Compound; Symmetry; Method; Remark; Highest zone-center phonon [cm-1]
rock-salt HfC; Fm-3m; r²SCAN; without LO-TO splitting; 419
rhombohedral yttrium aluminum oxide (YAlO3); R-3c; GGA-PBE; without LO-TO splitting; 739